detailed balance with unit sticking on r2SCAN+rVV10//rev-vdW-DF2 run on HfCl4 adsorbed on the Hf/N termination of HfN(100) (remark: the same calculation in rev-vdW-DF2 missed its lab check on binding energies; the program warned about an electronic state) finished: lg(k_des/s⁻¹) at T = 200 °C = -34.2, lg(k_des/s⁻¹) at T = 300 °C = -25.1, lg(k_des/s⁻¹) at T = 400 °C = -18.8
r2SCAN+rVV10 run on β-Si3N4(0001) with 6.0 NH2/nm² and 6.0 NH/nm², gain peak (mostly the antisymmetric deformation of CH3 bonded to Si) in the infrared difference spectrum (after less before, reacting groups only, field normal to the surface, 20 cm-1 line width) of the step N-H* + SiMe3Cl → N-SiMe3* + HCl, cell covering 1.5 square nanometres (remark: not checked against measurements; the product may have lower forms) finished: IR intensity gain per cell, expressed as a single line of equal peak height = 4.6 km/mol
rev-vdW-DF2 run on clean (0001) face of α-phase Al2O3, band of the symmetric C-H stretch of CH3 bonded to Si (3 modes per cell) at the reacting site after the step SiMe3(NMe2) → SiMe3* + NMe2*, cell covering 1.4 square nanometres (remark: not checked against measurements; the product may have lower forms) finished: infrared intensity per cell for polarization perpendicular to the surface = 14 km/mol
hybrid DFT (HSE06) run on wurtzite gallium nitride (P63mc), complex formed by an arsenic dopant on a nitrogen site and a gallium vacancy, charge -2, spin 1/2, about Cs symmetry, nucleus: Ga with 4 N at 1.87 to 1.97 Å, 3.38 Å from the atom with the most spin, mean of 2 alike finished: ⁶⁹Ga quadrupolar coupling constant C_Q = -25.4 MHz, η = 0.06, net unpaired spin inside the atomic Voronoi polyhedron = -0.002 electrons, s-orbital spin population in the atom's PAW sphere = -0.001 electrons, PAW-sphere p spin population of the atom = -0.002 electrons, d-orbital spin population in the atom's PAW sphere = 0.001 electrons
DFT (r2SCAN) run on tetragonal molybdenum disilicide (I4/mmm), rhenium dopant on a silicon site finished: relaxation volume in a 225-site supercell = 6.7 Å³, d_min(defect–Mo) = 2.53 Å, displacement of the Re defect atom from its site center = 0.08 Å, net atomic charge of the Re defect atom from Bader analysis = -0.20 e, local magnetic moment of the Re defect atom, positive when parallel to the cell's total moment = 0.89 μB
r2SCAN+rVV10 run on one Ag atom on substrate-free monolayer 1H-MoS2 with an isolated O_S point defect in the top S sublayer (remark: not checked against measurements) finished: activation energy for passing through the sheet from above, starting from the landing site = 6.15 eV, E_b(bottom→top) through the sheet, referenced to the landing site = 6.07 eV
DD-PBE0 on HSE06 geometries run on zinc-blende gallium phosphide (F-43m), gallium vacancy, -2 charge state, S = 1/2, near-C3v symmetry finished: total spin population on the Ga atoms = 0.09 electrons, total spin population on the P atoms = 0.91 electrons
DFT (LDA) run on wurtzite Al0.83Sc0.17N with Y on 2.08% of the cation sites, stress-free, one quasi-random Al39Sc8YN48 cell, single domain (remark: the same calculation in r2SCAN+rVV10 missed its lab check) finished: d33 piezoelectric coefficient = 13.3 pm/V, d31 piezoelectric coefficient = -5.2 pm/V, d15 piezoelectric coefficient = -3.5 pm/V, d33,f with in-plane substrate clamping, along c = 8.13 pm/V
RPBE run on a 6-atom Ir cluster on bare TaC(100), lowest form found, unreacted with the surface (remark: the same calculation in r2SCAN+rVV10 missed its lab check; a larger cell may hold a lower, longer shape) finished: single-atom removal energy, referenced to an isolated adatom on the surface = 0.71 eV
r2SCAN on r2SCAN+rVV10 geometries run on bare (100) face of TiN, N atom (bonded to 2 H and C, and to Ti of the surface) of intact adsorbed BuNH2, surface concentration Γ = 0.86 nm⁻² finished: Bader charge on N in the ground state = -1.26 e
B3LYP-D4/C-PCM with no outer waters run on [CrF5(H2O)]2− in water, octahedral, spin multiplicity 4 finished: bond distance d(O–H) for the H with the most positive atomic charge = 0.972 Å, vibrational ZPE = 88.5 kJ mol⁻¹, ligancy of Cr = 6
r2SCAN+rVV10 on rescaled r2SCAN geometries run on cubic zirconium carbide (Fm-3m), H trapped at a vacancy of C, H adjacent to 6 Zr (remark: not checked against measurements) finished: E_b of interstitial H to the vacancy (no ZPE, E_b > 0 for attraction) = 1.71 eV, zero-point-corrected vacancy binding energy E_bind of interstitial H (ZPE from r2SCAN, positive when binding is favorable) = 1.87 eV
HSE06 ΔSCF on r2SCAN geometries run on a-InGaZnO4 (cooling rate 270 K/ps), In atom (with a share of the trapped electrons; neighbours O at 2.22, 2.32 and 2.34 Å; nearest metal Zn at 2.77 Å; 4.44 Å from the defect) at interstitial H (charge -1; as a hydroxyl; nearest metals Ga at 2.4 Å, In at 2.5 Å, Zn at 2.5 Å, In at 2.8 Å and In at 2.8 Å) (remark: not checked against measurements; a learned potential made the glass; metals trap two of the electrons, and in HSE06 such forms are almost never as stable as charge +1; includes a lasting rearrangement of the glass; without the cell's charged background, about 0.2 eV higher per unit of positive charge) finished: In 3d core-level shift (CLS) from the mean In binding energy in the pristine film = -0.25 eV
DD-RSH-CAM run on alpha-arsenic telluride, carbon dopant on an arsenic site, 4i Wyckoff site, 3 Te neighbours, mean distance 2.67 Å (remark: a lower state may be missing; spin-orbit coupling matters here, and is left out; this method missed its lab check) finished: transition level ε(+1/0) measured from the VBM = 0.36 eV, donor ionization energy (+1/0) = 0.24 eV
LAK run on Rh2B (Pnma), r2SCAN structure, axes b < a < c finished: areal ballistic conductance for transport normal to the (111) plane = 0.645 ×10¹⁵ S/m²
r2SCAN+rVV10 run on W single atom on freestanding graphene with a one-hexagon pore whose 6 edge atoms are singly passivated by F, where the adatom comes to rest (remark: this method missed its lab check) finished: normal distance to the central plane of the 2D layer = 0.98 Å